Simulation summary

Formula; Symmetry; Case; Functional; Theoretical band gap [eV]
Mn2FeSi; F-43m; on the lattice of Mn2FeGe; hybrid DFT (HSE06); 0.00